Computed values

We ran r²SCAN+rVV10 on tetragonal FeAgO4 (space group I-4) and found that its theoretical band gap is 0.00 eV. When tetragonal SrPd2SnP (space group I4mm) is calculated with HSE, the theoretical band gap is 0.00 eV. We ran r²SCAN on orthorhombic Mn3Sn2 (space group Pnma) (+5.4% shear strain between [100] and [010]) and found that its theoretical band gap is 0.00 eV. When tetragonal K4WO5 (space group I4) is calculated with HSE, the theoretical band gap is 4.76 eV. When monoclinic CoNi2Cu3Al6 (space group Pm) (+4.5% biaxial strain in the (001) plane) is calculated with LDA, the theoretical band gap is 0.00 eV. When orthorhombic InAlPAs (space group Pmm2) is calculated with HSE06@PBE, the theoretical band gap is 1.77 eV. We ran r²SCAN on rhombohedral cobalt metastannate (CoSnO3) (space group R-3) (-2% uniaxial strain along [0001]) and found that its theoretical band gap is 0.75 eV. We ran HSE on VNi2Si3 (space group R3m) and found that its theoretical band gap is 0.00 eV. We ran LDA on orthorhombic diphosphorus trisulfide (P2S3) (space group Pnma) and found that its theoretical band gap is 0.64 eV. We ran HSE on trigonal TaSn3Se8 (space group P-3m1) and found that its theoretical band gap is 0.00 eV. When ScCl3 (space group P63/m) is calculated with HSE, the theoretical band gap is 4.61 eV. We ran r²SCAN-L on tetragonal B7NP6 (space group I-4m2) (+3% biaxial strain in the (001) plane, other dimensions held) and found that its theoretical band gap is 0.84 eV.